{"formula": "ErNiP(10-14) surface", "sg": "#194", "xc": "RPBE", "RPBE adsorption energy of N [eV]": -0.93}
{"formula": "glaserite-type K3ScV2O8", "xc": "r²SCAN", "electronic contribution to the dielectric constant from r2SCAN": 3.41}
{"formula": "ordered Hf0.5Ti0.5N", "sg": "#166", "case": "S in an interstitial position (S_i)", "xc": "r²SCAN", "remark": "with one N atom pushed out of its site, with the framework broken", "S binding energy (one added atom) [eV]": -6.00}
{"formula": "LaPtAl3", "sg": "#107", "case": "neutral Al vacancy (V_Al), Al-rich limit", "xc": "r²SCAN", "formation enthalpy [eV]": 2.22}